DFT results

Within r²SCAN, an oxygen dopant on a fluorine site (O_F) in CsIF6 (R-3, no. 148) (1 out of 18) is found to have a substitution energy of 2.0 eV.
Within GGA-PBEsol, an arsenic dopant on a silicon site (As_Si) in platinum lead silicide (Pt5PbSi) (P4/mmm, no. 123) (1 out of 4) is found to have a substitution energy of 1.8 eV.